DFT results

compound & symmetry & case & functional & result \\
\hline
(111) Au$_{3}$Zn surface & Pm-3m & 4.6 Å thick & DFT (PBEsol) & mean nearest-neighbor separation 2.793 Å; distance between the top and bottom atomic planes of the slab 2.454 Å; minimum atomic pair distance r$_{min}$ 2.793 Å \\
NiCu2Al & P3m1 & (11-20) surface, 5.3 Å film & DFT (PBE) & mean nearest-neighbor separation 2.424 Å; distance between the top and bottom atomic planes of the slab 4.265 Å; minimum atomic pair distance r$_{min}$ 2.342 Å \\
TiPS$_{3}$ & R-3 & isolated sheet, 1 layer thick & PBE+D3(BJ) & mean nearest-neighbor separation 2.150 Å; thickness between the outermost atoms 3.174 Å; cell parameter a 5.865 Å \\
BiSbSeTe2 & Pm & sheet, 1 layer & PBE+D3(BJ) & mean nearest-neighbor separation 2.956 Å; thickness between the outermost atoms 7.405 Å; cell parameter a 4.218 Å; lattice constant b 7.318 Å \\